{"compound": "Ba4MgO5", "space_group": "I4/m", "method": "SCAN+rVV10", "volume [Å³/atom]": 18.4}